Calculated properties

amorphous oxide of In and Zn in the atomic ratio 5:1, In atom (bonded to 5 O at 2.05 to 2.47 Å), undefected host, quenched structure no. 7 by r2SCAN (remark: such values missed their lab check, which had only other elements; a learned potential made the glass) → C_Q(¹¹⁵In) 258 MHz, EFG asymmetry parameter η 0.38
HfZrO4 (space group Pc), Sc on Hf's site next to W on Hf's site, polar orthorhombic phase, Hf and Zr in alternate (001) planes, charge 0, spin 1/2, about C1 symmetry, nucleus: W with 7 O at 1.94 to 2.23 Å, part of the defect and with the most spin by HSE06 → local spin population from Voronoi analysis 0.754 electrons, PAW-sphere s spin population of the atom 0.041 electrons, p-projected spin magnetization within the atom's PAW sphere 0.003 electrons, d contribution to the site's PAW-sphere spin magnetisation 0.738 electrons